Relaxed structures from a DFT study of Co(tmeda)Cl2 adsorbed on Si-terminated CoSi2(111) precovered with 6.1 I per nm²

They can include metastable forms and reference structures, such as a clean host or a free molecule. Learned potentials proposed many of the starting structures, and made any amorphous part.

A slab (C6Cl2Co49H16I9N2Si96, net moment 1.9 μB), relaxed in rev-vdW-DF2 with the first 72 atoms held:
180
Lattice="13.1029 0 0 -6.5515 11.3475 0 0 0 32.5" pbc="T T F"
Si 4.368 0 6
Si 10.919 0 6
Si 1.092 1.891 6
Si 7.643 1.891 6
Si -2.184 3.783 6
Si 4.368 3.783 6
Si 1.092 5.674 6
Si 7.643 5.674 6
Si -2.184 7.565 6
Si 4.368 7.565 6
Si -5.46 9.456 6
Si 1.092 9.456 6
Co 2.184 0 6.772
Co 8.735 0 6.772
Co -1.092 1.891 6.772
Co 5.46 1.891 6.772
Co 2.184 3.783 6.772
Co 8.735 3.783 6.772
Co -1.092 5.674 6.772
Co 5.459 5.674 6.772
Co -4.368 7.565 6.772
Co 2.184 7.565 6.772
Co -1.092 9.456 6.772
Co 5.459 9.456 6.772
Si 0 0 7.544
Si 6.551 0 7.544
Si 3.276 1.891 7.544
Si 9.827 1.891 7.544
Si 0 3.783 7.544
Si 6.551 3.783 7.544
Si -3.276 5.674 7.544
Si 3.276 5.674 7.544
Si 0 7.565 7.544
Si 6.551 7.565 7.544
Si -3.276 9.456 7.544
Si 3.276 9.456 7.544
Si 2.184 0 9.088
Si 8.735 0 9.088
Si -1.092 1.891 9.088
Si 5.46 1.891 9.088
Si 2.184 3.783 9.088
Si 8.735 3.783 9.088
Si -1.092 5.674 9.088
Si 5.459 5.674 9.088
Si -4.368 7.565 9.088
Si 2.184 7.565 9.088
Si -1.092 9.456 9.088
Si 5.459 9.456 9.088
Co 0 0 9.861
Co 6.551 0 9.861
Co 3.276 1.891 9.861
Co 9.827 1.891 9.861
Co 0 3.783 9.861
Co 6.551 3.783 9.861
Co -3.276 5.674 9.861
Co 3.276 5.674 9.861
Co 0 7.565 9.861
Co 6.551 7.565 9.861
Co -3.276 9.456 9.861
Co 3.276 9.456 9.861
Si 4.368 0 10.633
Si 10.919 0 10.633
Si 1.092 1.891 10.633
Si 7.643 1.891 10.633
Si -2.184 3.783 10.633
Si 4.368 3.783 10.633
Si 1.092 5.674 10.633
Si 7.643 5.674 10.633
Si -2.184 7.565 10.633
Si 4.368 7.565 10.633
Si -5.46 9.456 10.633
Si 1.092 9.456 10.633
Si -0.002 0.004 12.173
Si 3.269 1.869 12.167
Si 9.832 1.886 12.174
Si 0.025 3.78 12.169
Si 6.543 3.762 12.16
Si -3.25 5.68 12.166
Si 3.273 5.678 12.168
Si 0.006 7.569 12.172
Si 6.546 7.591 12.165
Si -3.279 9.457 12.178
Si 3.257 9.48 12.168
Si -0.016 11.336 12.169
Co -2.155 3.787 12.945
Co 4.355 3.76 12.939
Co 7.652 5.678 12.871
Co 4.352 7.603 12.943
Co 10.922 0 12.991
Co 1.098 1.883 12.988
Co 7.635 1.874 12.951
Co 1.103 5.678 12.979
Co -2.173 7.571 12.967
Co -5.464 9.47 12.978
Co 1.079 9.464 12.991
Co -2.19 11.342 12.989
Si 8.742 3.787 13.623
Si 5.466 5.682 13.576
Si 8.733 0.008 13.731
Si -1.088 1.898 13.722
Si 5.455 1.881 13.722
Si 2.191 3.781 13.722
Si -1.08 5.683 13.716
Si 2.184 7.578 13.722
Si 8.732 7.563 13.675
Si 5.466 9.463 13.747
Si -1.111 9.449 13.75
Si -4.368 11.331 13.751
Si 7.641 5.665 15.129
Si 7.636 1.92 15.218
Si -2.184 3.812 15.219
Si 4.388 3.778 15.201
Si 1.126 5.682 15.249
Si 4.385 7.584 15.218
Si 10.919 0.015 15.262
Si 1.113 1.89 15.256
Si -2.24 7.527 15.26
Si 7.646 9.399 15.276
Si 1.083 9.483 15.259
Si -2.197 11.333 15.272
Co 5.451 5.665 15.825
Co 8.735 3.785 15.908
Co 8.683 7.491 15.986
Co 8.728 0.001 16.103
Co 5.463 1.901 16.095
Co 12.005 1.866 16.081
Co 2.194 3.768 16.097
Co -1.101 5.643 16.063
Co 2.162 7.555 16.086
Co -1.159 9.429 16.118
Co 5.456 9.391 16.129
Co -4.37 11.288 16.122
Si 6.538 0.005 16.546
Si 3.284 1.881 16.544
Si 0.004 3.778 16.523
Si 3.372 5.688 16.545
Si -0.024 7.564 16.502
Si 6.549 11.324 16.538
Si 9.797 1.977 16.56
Si 6.604 3.893 16.56
Si 3.272 9.453 16.558
Si 9.734 5.613 16.701
Si 6.553 7.414 16.696
Si -3.366 9.315 16.739
I 2.526 0.718 18.706
I 9.083 0.682 18.709
I -0.847 2.597 18.685
I 5.798 2.6 18.665
I 2.534 4.46 18.693
I -0.891 6.363 18.65
Co 8.978 6.552 18.654
I 2.653 8.13 18.706
I -0.656 10.133 18.701
I 5.868 10.084 18.686
Cl 6.605 6.72 18.873
Cl -3.69 8.777 18.904
H 8.942 3.833 19.439
H 7.387 4.465 20.046
C 8.433 4.275 20.306
H -2.171 4.572 20.49
N 9.08 5.554 20.679
H 8.465 3.558 21.151
C -2.686 5.224 21.204
H -5.126 10.169 21.209
H 7.303 6.478 21.343
H -2.088 6.131 21.358
H 7.032 8.676 21.364
H -2.81 10.199 21.745
C 8.254 6.144 21.781
C -5.271 9.272 21.827
N -4.036 8.508 21.882
H 10.327 4.68 22.166
H -2.001 8.737 22.359
C -2.938 9.315 22.388
H 8.016 5.32 22.487
C 8.897 7.258 22.601
H 7.493 9.591 22.84
H -3.226 6.931 22.977
H -3.102 9.667 23.432
H 8.26 7.394 23.508

A slab (C6Cl2Co49H16I9N2Si96, net moment 3 μB), relaxed in rev-vdW-DF2 with the first 72 atoms held:
180
Lattice="13.1029 0 0 -6.5515 11.3475 0 0 0 32.5" pbc="T T F"
Si 4.368 0 6
Si 10.919 0 6
Si 1.092 1.891 6
Si 7.643 1.891 6
Si -2.184 3.783 6
Si 4.368 3.783 6
Si 1.092 5.674 6
Si 7.643 5.674 6
Si -2.184 7.565 6
Si 4.368 7.565 6
Si -5.46 9.456 6
Si 1.092 9.456 6
Co 2.184 0 6.772
Co 8.735 0 6.772
Co -1.092 1.891 6.772
Co 5.46 1.891 6.772
Co 2.184 3.783 6.772
Co 8.735 3.783 6.772
Co -1.092 5.674 6.772
Co 5.459 5.674 6.772
Co -4.368 7.565 6.772
Co 2.184 7.565 6.772
Co -1.092 9.456 6.772
Co 5.459 9.456 6.772
Si 0 0 7.544
Si 6.551 0 7.544
Si 3.276 1.891 7.544
Si 9.827 1.891 7.544
Si 0 3.783 7.544
Si 6.551 3.783 7.544
Si -3.276 5.674 7.544
Si 3.276 5.674 7.544
Si 0 7.565 7.544
Si 6.551 7.565 7.544
Si -3.276 9.456 7.544
Si 3.276 9.456 7.544
Si 2.184 0 9.088
Si 8.735 0 9.088
Si -1.092 1.891 9.088
Si 5.46 1.891 9.088
Si 2.184 3.783 9.088
Si 8.735 3.783 9.088
Si -1.092 5.674 9.088
Si 5.459 5.674 9.088
Si -4.368 7.565 9.088
Si 2.184 7.565 9.088
Si -1.092 9.456 9.088
Si 5.459 9.456 9.088
Co 0 0 9.861
Co 6.551 0 9.861
Co 3.276 1.891 9.861
Co 9.827 1.891 9.861
Co 0 3.783 9.861
Co 6.551 3.783 9.861
Co -3.276 5.674 9.861
Co 3.276 5.674 9.861
Co 0 7.565 9.861
Co 6.551 7.565 9.861
Co -3.276 9.456 9.861
Co 3.276 9.456 9.861
Si 4.368 0 10.633
Si 10.919 0 10.633
Si 1.092 1.891 10.633
Si 7.643 1.891 10.633
Si -2.184 3.783 10.633
Si 4.368 3.783 10.633
Si 1.092 5.674 10.633
Si 7.643 5.674 10.633
Si -2.184 7.565 10.633
Si 4.368 7.565 10.633
Si -5.46 9.456 10.633
Si 1.092 9.456 10.633
Si 0.015 0.009 12.163
Si 6.577 0.009 12.172
Si 3.302 1.897 12.171
Si 9.821 1.912 12.17
Si -0.011 3.798 12.174
Si 6.54 3.795 12.174
Si 3.256 5.654 12.178
Si 9.811 5.693 12.173
Si -0.012 7.545 12.174
Si 6.538 7.552 12.178
Si 3.268 9.437 12.172
Si -3.257 9.461 12.176
Co 4.408 0.009 12.944
Co 1.115 1.911 12.923
Co 1.083 9.435 12.945
Co -5.456 9.451 12.916
Co 4.371 11.345 12.885
Co 7.643 1.921 12.966
Co 4.363 3.781 12.999
Co 10.898 3.812 12.955
Co 1.076 5.667 13.004
Co 7.632 5.675 12.989
Co 4.346 7.545 12.952
Co -2.186 7.57 12.986
Si 2.2 0 13.64
Si -1.089 1.897 13.619
Si 2.195 11.346 13.645
Si 5.476 1.9 13.748
Si 5.443 5.676 13.737
Si 2.171 7.553 13.733
Si 8.724 7.577 13.715
Si -1.084 9.456 13.728
Si 5.46 9.451 13.659
Si 2.179 3.78 13.753
Si 8.733 3.8 13.757
Si -1.113 5.676 13.759
Si 4.41 0.001 15.213
Si 1.099 1.857 15.208
Si 7.691 1.88 15.244
Si 10.913 3.736 15.236
Si 4.325 7.583 15.23
Si 1.111 9.444 15.22
Si 7.611 9.492 15.208
Si 4.403 11.326 15.159
Si 4.36 3.74 15.283
Si 1.066 5.624 15.285
Si 7.626 5.676 15.268
Si -2.205 7.582 15.266
Co 12.031 1.85 15.885
Co -4.362 11.343 15.919
Co 2.205 11.331 15.928
Co 8.694 7.599 16.049
Co 5.444 9.465 15.971
Co 5.473 1.9 16.134
Co 2.163 3.779 16.134
Co -1.137 5.672 16.145
Co 5.429 5.702 16.093
Co 2.144 7.597 16.104
Co -1.108 9.493 16.096
Co 8.75 3.78 16.161
Si 3.245 1.803 16.606
Si 9.927 1.765 16.638
Si -0.057 3.666 16.613
Si 6.562 3.796 16.578
Si 3.251 5.682 16.564
Si 9.786 5.705 16.583
Si -0.03 7.568 16.561
Si 6.487 7.656 16.569
Si -3.33 9.541 16.565
Si 0.106 11.337 16.596
Si 3.319 9.552 16.654
Si 0.003 0 16.762
I 5.759 1.246 18.715
I 2.386 3.029 18.728
I 9.146 3.069 18.727
I -0.77 5.054 18.731
I 5.822 5.102 18.723
I 2.656 7.086 18.691
I -4.142 7.29 18.727
I -0.672 8.922 18.701
Cl -0.011 0.084 18.893
H 5.876 8.851 19.927
I 2.87 10.682 20.112
C 5.753 8.382 20.912
H -5.462 10.183 20.857
H 6.446 7.524 21.002
H 4.718 8.026 20.991
C -5.653 9.807 21.869
Co 4.666 10.986 21.863
N 6.036 9.378 21.972
H -4.978 8.953 22.07
Cl 12.129 1.579 22.238
H -5.462 10.615 22.586
H 1.946 9.71 22.882
H 3.716 8.287 22.961
H 6.145 7.738 23.34
C 5.792 8.787 23.314
C 4.32 8.851 23.688
N 3.828 10.25 23.675
C 2.354 10.267 23.733
H 2.004 11.305 23.664
H 6.394 9.349 24.041
H 4.161 8.389 24.683
H 1.997 9.824 24.682
H 10.53 0.7 24.756
C 4.359 11.022 24.817
H 5.452 11.078 24.776
H 4.045 10.561 25.774

A slab (C6Cl2Co49H16I9N2Si96, net moment 0.3 μB), relaxed in rev-vdW-DF2 with the first 72 atoms held:
180
Lattice="13.1029 0 0 -6.5515 11.3475 0 0 0 32.5" pbc="T T F"
Si 4.368 0 6
Si 10.919 0 6
Si 1.092 1.891 6
Si 7.643 1.891 6
Si -2.184 3.783 6
Si 4.368 3.783 6
Si 1.092 5.674 6
Si 7.643 5.674 6
Si -2.184 7.565 6
Si 4.368 7.565 6
Si -5.46 9.456 6
Si 1.092 9.456 6
Co 2.184 0 6.772
Co 8.735 0 6.772
Co -1.092 1.891 6.772
Co 5.46 1.891 6.772
Co 2.184 3.783 6.772
Co 8.735 3.783 6.772
Co -1.092 5.674 6.772
Co 5.459 5.674 6.772
Co -4.368 7.565 6.772
Co 2.184 7.565 6.772
Co -1.092 9.456 6.772
Co 5.459 9.456 6.772
Si 0 0 7.544
Si 6.551 0 7.544
Si 3.276 1.891 7.544
Si 9.827 1.891 7.544
Si 0 3.783 7.544
Si 6.551 3.783 7.544
Si -3.276 5.674 7.544
Si 3.276 5.674 7.544
Si 0 7.565 7.544
Si 6.551 7.565 7.544
Si -3.276 9.456 7.544
Si 3.276 9.456 7.544
Si 2.184 0 9.088
Si 8.735 0 9.088
Si -1.092 1.891 9.088
Si 5.46 1.891 9.088
Si 2.184 3.783 9.088
Si 8.735 3.783 9.088
Si -1.092 5.674 9.088
Si 5.459 5.674 9.088
Si -4.368 7.565 9.088
Si 2.184 7.565 9.088
Si -1.092 9.456 9.088
Si 5.459 9.456 9.088
Co 0 0 9.861
Co 6.551 0 9.861
Co 3.276 1.891 9.861
Co 9.827 1.891 9.861
Co 0 3.783 9.861
Co 6.551 3.783 9.861
Co -3.276 5.674 9.861
Co 3.276 5.674 9.861
Co 0 7.565 9.861
Co 6.551 7.565 9.861
Co -3.276 9.456 9.861
Co 3.276 9.456 9.861
Si 4.368 0 10.633
Si 10.919 0 10.633
Si 1.092 1.891 10.633
Si 7.643 1.891 10.633
Si -2.184 3.783 10.633
Si 4.368 3.783 10.633
Si 1.092 5.674 10.633
Si 7.643 5.674 10.633
Si -2.184 7.565 10.633
Si 4.368 7.565 10.633
Si -5.46 9.456 10.633
Si 1.092 9.456 10.633
Si 6.57 0.004 12.173
Si 3.298 1.9 12.17
Si 9.819 1.88 12.172
Si -0.006 3.797 12.167
Si 6.57 3.786 12.174
Si -3.285 5.688 12.173
Si 3.29 5.675 12.169
Si 6.546 7.547 12.175
Si -0.007 7.582 12.173
Si 3.264 9.438 12.173
Si -3.282 9.47 12.171
Si 6.545 11.339 12.172
Co 4.39 0.007 12.946
Co 1.099 1.899 12.897
Co 10.9 3.784 12.921
Co 1.101 5.691 12.926
Co 7.632 9.443 12.948
Co 4.354 11.328 12.945
Co 7.651 1.897 12.994
Co 4.393 3.789 12.964
Co 7.652 5.673 13.001
Co -2.199 7.589 12.952
Co 4.363 7.556 12.989
Co 1.088 9.457 12.992
Si -1.089 1.889 13.649
Si 2.185 0.008 13.655
Si 5.468 1.895 13.731
Si 2.188 3.787 13.661
Si 8.744 3.783 13.748
Si -1.098 5.684 13.658
Si 5.471 5.672 13.745
Si -4.37 7.575 13.739
Si 2.175 7.562 13.736
Si 5.454 9.449 13.713
Si -1.099 9.461 13.733
Si 2.183 11.342 13.738
Si 4.365 0.002 15.217
Si 1.087 1.913 15.168
Si 4.37 3.761 15.238
Si 10.933 3.755 15.19
Si 1.085 5.642 15.198
Si -2.191 7.561 15.228
Si 7.625 9.465 15.222
Si 4.38 11.333 15.214
Si 7.664 1.885 15.274
Si 7.689 5.651 15.282
Si 4.356 7.538 15.263
Si 1.069 9.42 15.27
Co 2.173 -0.001 15.958
Co -1.076 1.873 15.951
Co 2.179 3.782 15.97
Co -1.082 5.636 15.954
Co 8.712 0.026 16.105
Co 5.418 1.923 16.096
Co 8.754 3.788 16.146
Co 5.456 5.704 16.114
Co -4.364 7.586 16.118
Co 2.148 7.569 16.113
Co -1.124 9.46 16.107
Co 5.432 9.482 16.071
Si 6.557 7.594 16.55
Si 3.262 9.456 16.541
Si 6.521 0.011 16.567
Si 0.037 0.08 16.601
Si 3.186 1.86 16.619
Si 9.931 1.877 16.596
Si -0.031 3.765 16.627
Si 6.558 3.781 16.578
Si 3.245 5.623 16.56
Si -3.172 5.668 16.627
Si -0.063 7.472 16.613
Si -3.333 9.544 16.59
I 5.656 1.223 18.678
I 5.74 5.018 18.712
I 2.409 6.88 18.703
I -4.002 7.025 18.729
I -0.813 8.853 18.718
I 5.938 9.008 18.686
I 2.605 10.787 18.693
I 9.293 3.24 18.752
I 2.188 2.858 18.955
H 0.009 0.534 19.608
H -0.586 2.211 19.74
C -0.541 1.238 20.244
H 11.532 0.871 20.408
Cl -4.025 11.082 20.494
H 2.359 4.938 20.948
H 0.251 4.077 21.064
Co 2.181 1.74 21.345
N 0.165 1.355 21.545
Cl 4.336 1.987 21.725
H 6.877 10.6 21.675
C 2.568 4.669 21.989
H -1.5 2.607 22.052
C 0.348 3.735 22.107
H 3.636 4.449 22.096
C -0.039 0.083 22.287
C -0.443 2.47 22.335
N 1.789 3.458 22.35
H 5.438 11.301 22.513
H 2.277 5.507 22.648
H -0.008 4.549 22.766
H 0.535 0.104 23.224
H -0.425 2.193 23.398
C 2.05 3.171 23.785
H 3.131 3.058 23.916
H 1.569 2.233 24.089
H 1.672 3.997 24.414

A slab (C6Cl2Co49H16I9N2Si96, net moment 1.1 μB), relaxed in rev-vdW-DF2 with the first 72 atoms held:
180
Lattice="13.1029 0 0 -6.5515 11.3475 0 0 0 32.5" pbc="T T F"
Si 4.368 0 6
Si 10.919 0 6
Si 1.092 1.891 6
Si 7.643 1.891 6
Si -2.184 3.782 6
Si 4.368 3.782 6
Si 1.092 5.674 6
Si 7.643 5.674 6
Si -2.184 7.565 6
Si 4.368 7.565 6
Si -5.46 9.456 6
Si 1.092 9.456 6
Co 2.184 0 6.772
Co 8.735 0 6.772
Co -1.092 1.891 6.772
Co 5.46 1.891 6.772
Co 2.184 3.782 6.772
Co 8.735 3.782 6.772
Co -1.092 5.674 6.772
Co 5.46 5.674 6.772
Co -4.368 7.565 6.772
Co 2.184 7.565 6.772
Co -1.092 9.456 6.772
Co 5.46 9.456 6.772
Si 0 0 7.544
Si 6.552 0 7.544
Si 3.276 1.891 7.544
Si 9.827 1.891 7.544
Si 0 3.782 7.544
Si 6.552 3.782 7.544
Si -3.276 5.674 7.544
Si 3.276 5.674 7.544
Si 0 7.565 7.544
Si 6.552 7.565 7.544
Si -3.276 9.456 7.544
Si 3.276 9.456 7.544
Si 2.184 0 9.088
Si 8.735 0 9.088
Si -1.092 1.891 9.088
Si 5.46 1.891 9.088
Si 2.184 3.782 9.088
Si 8.735 3.782 9.088
Si -1.092 5.674 9.088
Si 5.46 5.674 9.088
Si -4.368 7.565 9.088
Si 2.184 7.565 9.088
Si -1.092 9.456 9.088
Si 5.46 9.456 9.088
Co 0 0 9.86
Co 6.552 0 9.86
Co 3.276 1.891 9.86
Co 9.827 1.891 9.86
Co 0 3.782 9.86
Co 6.552 3.782 9.86
Co -3.276 5.674 9.86
Co 3.276 5.674 9.86
Co 0 7.565 9.86
Co 6.552 7.565 9.86
Co -3.276 9.456 9.86
Co 3.276 9.456 9.86
Si 4.368 0 10.633
Si 10.919 0 10.633
Si 1.092 1.891 10.633
Si 7.643 1.891 10.633
Si -2.184 3.782 10.633
Si 4.368 3.782 10.633
Si 1.092 5.674 10.633
Si 7.643 5.674 10.633
Si -2.184 7.565 10.633
Si 4.368 7.565 10.633
Si -5.46 9.456 10.633
Si 1.092 9.456 10.633
Si 3.201 1.891 12.164
Si 9.748 1.881 12.165
Si 0.047 3.782 12.179
Si 6.615 3.78 12.188
Si 3.2 5.663 12.165
Si 9.752 5.678 12.164
Si 0.06 7.563 12.189
Si 6.602 7.565 12.179
Si -3.356 9.445 12.166
Si 3.195 9.459 12.165
Si -6.492 11.345 12.187
Si 0.053 11.343 12.182
Co 4.347 3.779 12.873
Co 10.867 3.782 12.856
Co -2.208 7.562 12.88
Co 4.317 7.563 12.854
Co -2.23 11.343 12.856
Co 4.341 11.345 12.878
Co 1.103 1.898 13.201
Co 7.66 1.879 13.214
Co 1.107 5.661 13.207
Co 7.658 5.684 13.205
Co -5.446 9.446 13.221
Co 1.107 9.461 13.223
Si 5.405 1.879 13.483
Si 11.951 1.901 13.482
Si -1.149 5.664 13.493
Si 5.403 5.683 13.481
Si 5.402 9.447 13.478
Si -1.148 9.463 13.486
Si 2.269 0 13.834
Si 2.3 3.779 13.846
Si 8.815 3.783 13.836
Si 2.269 7.56 13.838
Si -4.252 7.567 13.859
Si 2.299 11.346 13.864
Si 11.25 0 15.146
Si -1.939 3.771 15.108
Si 4.695 3.776 15.139
Si 4.619 7.573 15.104
Si -1.929 11.326 15.108
Si -1.859 7.559 15.152
Si 1.553 1.883 15.469
Si 8.121 1.888 15.487
Si 1.551 5.664 15.476
Si 8.105 5.673 15.476
Si 1.579 9.445 15.492
Si -4.971 9.46 15.491
Co -0.677 1.917 15.674
Co 5.88 1.858 15.674
Co -0.684 5.635 15.693
Co 5.869 5.702 15.674
Co 5.893 9.433 15.661
Co -0.661 9.463 15.675
Co 2.596 0.019 16.238
Co 9.135 3.794 16.238
Co 2.595 7.536 16.243
Co 2.668 3.771 16.306
Co -3.874 7.567 16.332
Co 2.682 11.343 16.333
Si 6.809 7.565 16.533
Si 0.258 11.337 16.528
Si 3.881 1.884 16.613
Si 0.259 3.773 16.563
Si -2.686 5.668 16.626
Si 3.871 5.661 16.609
Si 0.263 0.001 16.659
Si 10.438 1.892 16.665
Si 6.804 3.784 16.67
Si 0.266 7.55 16.664
Si -2.649 9.461 16.69
Si 3.903 9.455 16.66
I 8.122 0.011 18.758
I 10.011 3.58 18.774
I 1.66 3.689 18.777
I 8.138 7.496 18.764
I 3.538 7.861 18.759
I -3.065 11.084 18.769
I 6.045 3.767 19.114
I 6.11 11.304 19.119
I -0.438 7.505 19.161
H 2.075 6.042 20.832
H -0.583 3.957 21.029
H -0.419 2.195 21.242
C -0.734 3.125 21.729
H 0.08 5.815 21.833
H 3.595 6.049 21.779
C 2.522 6.272 21.807
Cl 2.075 1.364 21.852
H 11.298 3.069 21.997
H 2.356 7.34 22.036
Cl 4.191 3.571 22.422
Co 2.034 3.449 22.456
N 1.881 5.427 22.846
C 0.425 5.735 22.875
N 0.079 3.326 22.961
H 0.016 1.268 23.417
H 0.244 6.714 23.355
C -0.29 4.622 23.598
H -1.385 4.764 23.576
C -0.217 2.22 23.904
H 3.571 5.513 24.098
H -1.283 2.252 24.193
C 2.503 5.744 24.158
H 2.354 6.813 24.391
H 0.018 4.577 24.652
H 0.413 2.326 24.796
H 2.058 5.131 24.951

A slab (C6Cl2Co49H16I9N2Si96, net moment 2.8 μB), relaxed in rev-vdW-DF2 with the first 72 atoms held:
180
Lattice="13.1029 0 0 -6.5515 11.3475 0 0 0 32.5" pbc="T T F"
Si 4.368 0 6
Si 10.919 0 6
Si 1.092 1.891 6
Si 7.643 1.891 6
Si -2.184 3.783 6
Si 4.368 3.783 6
Si 1.092 5.674 6
Si 7.643 5.674 6
Si -2.184 7.565 6
Si 4.368 7.565 6
Si -5.46 9.456 6
Si 1.092 9.456 6
Co 2.184 0 6.772
Co 8.735 0 6.772
Co -1.092 1.891 6.772
Co 5.46 1.891 6.772
Co 2.184 3.783 6.772
Co 8.735 3.783 6.772
Co -1.092 5.674 6.772
Co 5.459 5.674 6.772
Co -4.368 7.565 6.772
Co 2.184 7.565 6.772
Co -1.092 9.456 6.772
Co 5.459 9.456 6.772
Si 0 0 7.544
Si 6.551 0 7.544
Si 3.276 1.891 7.544
Si 9.827 1.891 7.544
Si 0 3.783 7.544
Si 6.551 3.783 7.544
Si -3.276 5.674 7.544
Si 3.276 5.674 7.544
Si 0 7.565 7.544
Si 6.551 7.565 7.544
Si -3.276 9.456 7.544
Si 3.276 9.456 7.544
Si 2.184 0 9.088
Si 8.735 0 9.088
Si -1.092 1.891 9.088
Si 5.46 1.891 9.088
Si 2.184 3.783 9.088
Si 8.735 3.783 9.088
Si -1.092 5.674 9.088
Si 5.459 5.674 9.088
Si -4.368 7.565 9.088
Si 2.184 7.565 9.088
Si -1.092 9.456 9.088
Si 5.459 9.456 9.088
Co 0 0 9.861
Co 6.551 0 9.861
Co 3.276 1.891 9.861
Co 9.827 1.891 9.861
Co 0 3.783 9.861
Co 6.551 3.783 9.861
Co -3.276 5.674 9.861
Co 3.276 5.674 9.861
Co 0 7.565 9.861
Co 6.551 7.565 9.861
Co -3.276 9.456 9.861
Co 3.276 9.456 9.861
Si 4.368 0 10.633
Si 10.919 0 10.633
Si 1.092 1.891 10.633
Si 7.643 1.891 10.633
Si -2.184 3.783 10.633
Si 4.368 3.783 10.633
Si 1.092 5.674 10.633
Si 7.643 5.674 10.633
Si -2.184 7.565 10.633
Si 4.368 7.565 10.633
Si -5.46 9.456 10.633
Si 1.092 9.456 10.633
Si 13.096 0.004 12.17
Si 3.277 1.867 12.17
Si 9.823 1.89 12.177
Si 0.023 3.794 12.172
Si 6.543 3.762 12.169
Si -3.259 5.697 12.16
Si 3.278 5.685 12.183
Si 0.027 7.564 12.169
Si 6.54 7.586 12.168
Si -3.282 9.461 12.176
Si 3.265 9.458 12.172
Si -0.015 11.331 12.181
Co -2.176 3.813 12.915
Co 4.357 3.762 12.937
Co 7.645 5.67 12.872
Co -2.147 7.574 12.946
Co 1.11 1.883 12.968
Co 7.634 1.877 12.955
Co 1.103 5.681 12.998
Co 4.367 7.595 12.976
Co 1.093 9.453 12.993
Co 7.625 9.474 12.965
Co -2.203 11.335 13.006
Co 4.36 11.331 12.977
Si -1.098 1.908 13.609
Si 5.463 5.67 13.64
Si -4.367 7.567 13.617
Si 8.73 0.006 13.732
Si 5.452 1.878 13.722
Si 2.189 3.777 13.729
Si 8.738 3.784 13.661
Si -1.081 5.682 13.735
Si -1.088 9.455 13.747
Si 2.199 7.567 13.759
Si 5.463 9.469 13.779
Si -4.391 11.333 13.769
Si 7.66 5.652 15.127
Si 7.624 1.913 15.238
Si -2.218 3.847 15.189
Si 4.379 3.759 15.211
Si -2.177 7.532 15.225
Si 1.073 1.841 15.255
Si 1.113 5.658 15.278
Si 4.428 7.558 15.258
Si 1.109 9.435 15.27
Si 7.614 9.439 15.256
Si -2.229 11.301 15.285
Si 4.381 11.338 15.276
Co 11.964 1.932 15.864
Co 5.485 5.641 15.924
Co 8.742 7.54 15.876
Co 8.724 3.79 15.986
Co 8.713 0.028 16.078
Co 5.412 1.904 16.073
Co 2.166 3.799 16.08
Co -1.131 5.704 16.128
Co 2.214 7.58 16.136
Co -1.101 9.476 16.118
Co 5.496 9.472 16.211
Co -4.456 11.331 16.181
Si 6.542 0.026 16.548
Si -0.04 3.729 16.523
Si 3.238 1.876 16.559
Si 9.836 1.976 16.567
Si 6.588 3.859 16.631
Si 3.387 5.645 16.596
Si 6.637 7.425 16.621
Si 0.011 7.56 16.577
Si -3.321 9.349 16.587
Si 3.302 9.485 16.601
Si 9.693 5.685 16.688
Si 12.973 0.168 16.823
I 5.958 1.526 18.68
I 2.613 3.215 18.673
I -0.894 4.895 18.666
I 2.572 6.924 18.716
I 5.917 8.638 18.749
I -0.797 8.767 18.729
I -3.954 10.65 18.72
I 2.559 10.843 18.717
I -0.567 0.982 19.338
Cl 8.99 6.204 19.269
H 9.846 3.266 20.356
Cl 5.488 4.957 20.732
Co 7.617 5.42 20.82
H 7.817 2.218 20.995
H -2.56 4.564 21.339
C 9.947 3.645 21.381
H -3.665 7.931 21.368
H 7.789 8.595 21.387
N 8.605 3.927 21.936
C 7.843 2.664 21.998
H 10.471 2.891 21.998
C -4.557 8.075 21.99
H 6.813 2.867 22.317
N 8.016 6.762 22.412
H 6.045 7.488 22.579
H 8.328 1.951 22.693
H -3.101 6.163 22.682
H -4.308 8.696 22.872
C 9.038 6.023 23.193
C 6.786 6.974 23.203
C 8.703 4.539 23.284
H 6.35 6.015 23.506
H 7.733 4.398 23.782
H 9.467 4.018 23.894
H 7.007 7.586 24.099
H 9.138 6.45 24.211
